Calculated properties

Task: estimate the LAK on r2SCAN geometries result for an O atom (neighbours Ga at 1.78 Å (which has 3 O), Ga at 1.85 Å (4 O), Zn at 2.10 Å (5 O); 3.04 Å from the defect) at an O vacancy (charge +1; the missing O was bonded to 1 Ga and 3 Zn; nearest metals Ga at 1.8 Å, Zn at 1.9 Å, Zn at 2.1 Å, Zn at 2.6 Å and Ga at 3.1 Å) in amorphous InGaZnO_x (In/Ga/Zn molar ratio 1/3/6) (remark: a learned potential made the glass; this form is never the stable one in HSE06).
Answer: net s spin on the atom (in its PAW sphere) 0.003 electrons and net p spin on the atom (in its PAW sphere) 0.048 electrons